DFT results

With r2SCAN+SOC, we obtain for a (100)-oriented surface of InGaNSb in Pmn21 (thickness t = 9.6 Å) an ionization potential of 4.84 eV.

With AM05, we obtain for calcium incorporated on the rubidium sublattice (site 2 of 2) in Rb4KH5 in R-3m (site fraction 1/12) (remark: doubtful: it includes the strain energy of another functional's geometry) a substitutional energy of 0.21 eV.

Calculations on chalcopyrite MgSiP2 in I-42d with DFT-PBEsol yield a stiffness matrix element C44 of 50.03 GPa, an isotropic Poisson ratio (VRH) of 0.315, a longitudinal wave velocity of the polycrystalline aggregate of 7.188 km s⁻¹, a transverse acoustic velocity v_T in polycrystalline form of 3.739 km s⁻¹ and a Debye characteristic temperature from elastic data of 453.6 K.

With hybrid DFT (HSE06), we obtain for a (110) thin film of Fe4CoAl (thickness t ≈ 8 Å) (remark: doubtful: the cells may be in different spin or electronic states, so their differences needn't come from the stated change) a N(E) within ~0.2 eV of E_F of 0.333 states/eV per atom and a spin polarization near the Fermi level of -28.75 %.

With DFT (LDA), we obtain for Pd12AuIn3 in P4/mmm a N(E) within ~0.4 eV of E_F of 0.834 states/eV per atom.

Calculations on a (100)-oriented surface of MgLaPd2Al in P4/nmm (thickness t = 10.7 Å) with MVS yield a work function φ of 3.46 eV.

With hybrid DFT (HSE06), we obtain for a (001)-oriented surface of TlCO2H in Pnna (thickness t = 8.7 Å) a γ_surf of 0.19 J/m2.

With HISS+SOC, we obtain for a sheet of Sb6S4Te5 in C2/m (1 layer) an electron affinity of 4.74 eV.

Calculations on indium incorporated on the magnesium sublattice in MgSnPAs in I212121 (site fraction 1/10) with DFT-PBEsol yield a substitutional energy of 1.30 eV.

Calculations on Sr4Cu4Si7Ge in Cm with PET-MAD-S 1.6 (machine-learned potential) yield a volume per atom of 19.3 Å³/atom.

With DFT-PBEsol, we obtain for phosphorus incorporated on the boron sublattice (7-fold site) in NiB4 in R-3m (site fraction 1/52) a N(E) within ~0.4 eV of E_F of 0.181 states/eV per atom.

With HISS, we obtain for BeZn8Te9 in R3m (dopants on mutually distant sites) a computed maximum gap around the Fermi energy of 2.778 eV and a computed HOMO-LUMO gap of 2.778 eV.

Calculations on the (001) surface of TlTaSe3 in Pnma (7.4 Å film) with r2SCAN+D3(BJ)-ATM yield an electron affinity of 4.72 eV.

Calculations on aluminum incorporated on the platinum sublattice (next to 6 Pt and 6 Rh) in Rh5Pt7 in C2/m (site fraction 1/21) with r2SCAN+SOC yield a N(E) within ~0.4 eV of E_F of 1.349 states/eV per atom.

With HISS, we obtain for CaPdAuAg in I-4m2 a N(E) within ~0.2 eV of E_F of 0.213 states/eV per atom and a mean magnitude of the group velocity on the Fermi surface of 10.87 10⁵ m/s.

With DFT (r2SCAN), we obtain for Sb substituting for Ni in L12 Ni3Ge in Pm-3m (16.7% Sb) an avg. dopant–NN distance (12 neighbors) of 2.732 Å and a ΔV/V (per-atom volumes) of 18.50 %.